{"compound": "WMoIrRu", "space_group": "Pmmm", "method": "rev-vdW-DF2", "remark": "doubtful: it includes the strain energy of another functional's geometry", "enthalpy of formation [eV per atom]": -0.14}